Computed values

When GeCl4 adsorbed on amorphous Si3N4 surface with 4.3 NH2 nm⁻² and 4.3 NH nm⁻² (lateral cell area: 1.16 nm²) is calculated with r2SCAN+rVV10 (remark: not checked against measurements; includes a surface proton's move; one patch of a glass that a learned potential made; the slab has a lower form), the molecular adsorption energy (negative if bound) is -1.12 eV.
When RuO4 adsorbed on SiOCH model surface of methylated a-SiO2 (2.8 Si-CH3/nm², 1.4 OH/nm²) (lateral cell area: 1.45 nm²) is calculated with ωB97M-V//r2SCAN+rVV10 (remark: not checked against measurements; a lower, reacted state exists; one patch of a glass that a learned potential made; the slab may have a lower form), the molecular adsorption energy (negative if bound) is -0.58 eV.
When tricarbonyl(trimethylenemethane)ruthenium adsorbed on a full inhibitor layer of CF3COOH (bound by CF3COOH → C2O2F3* + ½ H2; 6.3 per nm²), less one molecule per cell, on clean (0001) surface of ruthenium (lateral cell area: 1.57 nm²) is calculated with r2SCAN+rVV10 (remark: not checked against measurements), the molecular adsorption energy (negative if bound) is -0.35 eV.
We ran rev-vdW-DF2//r2SCAN+rVV10 on HfCl4 adsorbed on a full inhibitor layer of 1,3-diisopropylimidazol-2-ylidene (bound by IiPr → C9H15N2* + ½ H2; 1.3 per nm²), less one molecule per cell, on clean (110) surface of tungsten (lateral cell area: 1.48 nm²) (remark: not checked against measurements) and found that its molecular adsorption energy (negative if bound) is -2.89 eV.